formula & space group & system & functional & remark & result \\
\hline
Hf4S5Te3 & Pm & - & rVV10 & - & density of states N(E) averaged over approximately E$_{F}$ ± 0.4 eV 0.152 states/eV per atom \\
Hf3S2SeTe3 & P31m & - & optB88-vdW & - & K$_{0}$ 33 GPa \\
MnPt3O6 & Cmmm & neutral Pt vacancy (6-fold site), 30-atom cell, from the pure elements & r2SCAN meta-GGA & not the ground state & formation enthalpy 2.11 eV \\
MgSnFeF$_{6}$(100) surface & C2, monoclinic & film thickness 10.5 Å & HSE06 hybrid DFT & - & net magnetization 0.44 μB per atom \\